When BaCdH₄F₈ in F222 is calculated with HSE06 hybrid DFT (remark: doubtful), the hole mass (harmonic mean over directions) is 4.857 m_e.
When MgCuO₂ in Cmme is calculated with PBEsol+SOC, the calculated band gap is 0.00 eV.
We ran r²SCAN+rVV10 on HfSn4Se7Te3 in P3m1 and found that its volume is 28.1 Å³ per atom.
We ran DFT (PBEsol) on TlAuSe in Cmcm (remark: without LO-TO splitting) and found that its highest zone-center phonon is 226 cm⁻¹.
We ran PET-OMat-S (machine-learned potential) on SmTi₂AlN in P4/mmm and found that its lowest optical phonon at the zone centre (negative if imaginary) is -53.96 cm⁻¹.
We ran r²SCAN+D3(BJ) on C₆H₈As₂ in P2₁/c and found that its hole mass (harmonic mean over directions) is 0.429 m_e.
We ran mBJ on Nb₂SbO₇F in Cmmm (under biaxial strain of -3% in the (001) plane) and found that its hole mass (harmonic mean over directions) is 2.788 m_e.
When ScGa2AlN4 in Pmm2 is calculated with RPA@r²SCAN, the formation energy is -1.07 eV per atom.
When B₇As₃Sb₄ in R3 (under biaxial strain of -2.4% in the (0001) plane) is calculated with DFT (PBEsol), the hole mass (harmonic mean over directions) is 0.239 m_e and the mean in-plane stress, positive in tension is -8.118 GPa.
When Sn₅Ge₂Pb₃ in R3m is calculated with MACE-MPA-0 (machine-learned potential) (remark: without LO-TO splitting), the highest zone-center phonon is 180 cm⁻¹.
When MnTaMoIr in F4̄3m is calculated with rVV10, the density of states within about 0.4 eV of the Fermi level is 0.774 states/eV per atom, the spin polarisation near the Fermi level is 48.83 %, the largest spin moment on one atom is 3.013 μB, the magnetocrystalline anisotropy (positive for an easy axis) is 0.000 meV/atom, the magnetocrystalline anisotropy per volume (positive for an easy axis) is 0.000 MJ/m³ and the orbital moment of the most magnetic element is 0.091 μB.
We ran vdW-DF3-opt1 on caesium cyanide in Pmmn (remark: without LO-TO splitting) and found that its highest zone-center phonon is 2072 cm⁻¹.